Simulation summary

When a freestanding sheet of SnPbSSe is calculated with HSEsol (remark: doubtful), the conduction band minimum below the vacuum level is 2.7 eV.
We ran PBE on a freestanding sheet of GeBiSbTe₄ (+3% uniaxial strain along the shortest lattice vector, other dimensions fixed) and found that its conduction band minimum below the vacuum level is 4.5 eV.
We ran PBEsol+D3(BJ) on a sheet of PbP and found that its conduction band minimum below the vacuum level is 4.7 eV.
When a freestanding sheet of BiSbSe₃ is calculated with HSE06 (remark: doubtful), the conduction band minimum below the vacuum level is 4.9 eV.
When a freestanding sheet of BiInTe₃ is calculated with LDA (remark: doubtful), the conduction band minimum below the vacuum level is 4.8 eV.
When a freestanding sheet of Hg₃Pb₂SiCl₁₈ is calculated with HSE06@PBE, the conduction band minimum below the vacuum level is 6.0 eV.
When a freestanding sheet of Ge₂PBr (biaxially strained in plane by +1%) is calculated with r2SCAN, the conduction band minimum below the vacuum level is 4.3 eV.
We ran PBEsol on a freestanding sheet of HgBr₂ and found that its conduction band minimum below the vacuum level is 4.8 eV.
We ran PBEsol on a freestanding sheet of SnSe (remark: doubtful) and found that its conduction band minimum below the vacuum level is 3.5 eV.
We ran PBE on a freestanding sheet of ordered Bi₂Se₀.₅Te₂.₅ (+2% uniaxial strain along the shortest lattice vector, other dimensions fixed) (remark: doubtful) and found that its conduction band minimum below the vacuum level is 4.8 eV.
When a freestanding sheet of WSeTe (biaxially strained in plane by +1.5%) is calculated with HSE06 (remark: doubtful), the conduction band minimum below the vacuum level is 3.4 eV.
When a freestanding sheet of SbTaC₂ is calculated with HSEsol (remark: doubtful), the conduction band minimum below the vacuum level is 5.0 eV.
When a freestanding sheet of GaSe (uniaxially strained in-plane by +3%, normal to a shortest lattice vector) is calculated with PBE, the conduction band minimum below the vacuum level is 4.2 eV.
When a sheet of ScFeCl6 (+2% biaxial strain in its plane) is calculated with PBEsol, the conduction band minimum below the vacuum level is 6.6 eV.
We ran MS2 on a freestanding sheet of LaLuGeI₂ (remark: doubtful) and found that its conduction band minimum below the vacuum level is 4.3 eV.
We ran HSE06 on a freestanding sheet of CdI₂ (biaxially strained in plane by +2.25%) and found that its conduction band minimum below the vacuum level is 3.5 eV.
We ran HSE06 on a freestanding sheet of SbInSe₂Te (remark: doubtful) and found that its conduction band minimum below the vacuum level is 3.9 eV.
When a freestanding sheet of BiInSe₃ is calculated with HSE06+D4 (remark: doubtful), the conduction band minimum below the vacuum level is 4.4 eV.
We ran LDA on a freestanding sheet of Sc₂Pb₂S₅ and found that its conduction band minimum below the vacuum level is 5.9 eV.
We ran rev-vdW-DF2 on a sheet of SnGeTe2 and found that its conduction band minimum below the vacuum level is 4.0 eV.
When a freestanding sheet of In₂GaSe₂S (uniaxial ε = -0.75% along the shortest lattice translation) is calculated with PBEsol, the conduction band minimum below the vacuum level is 4.4 eV.
When a freestanding sheet of GeSb₂Se₂Te₂ (biaxially strained in plane by -0.75%) is calculated with TPSS (remark: doubtful), the conduction band minimum below the vacuum level is 5.1 eV.
When a freestanding sheet of SnPtSe₄ (biaxially strained in plane by -2%) is calculated with LDA, the conduction band minimum below the vacuum level is 4.9 eV.
We ran LDA on a freestanding sheet of Sc₂Sb₂SeS₂Te₃ and found that its conduction band minimum below the vacuum level is 4.9 eV.